DFT results

Within HISS, interstitial H near the GeO2/Ge(001) interface (0.8 Å from interface 1 in a-GeO2, bonded to 1 O for q = +1 and to 1 O for q = -1) (remark: one site in one model; includes a wider rearrangement of the stack; the H stays a proton, with its electrons on the stack's own atoms; the same calculation in HSE06 missed its lab check) is found to have a transition level above valence band of Ge (+1/-1) of 0.86 eV.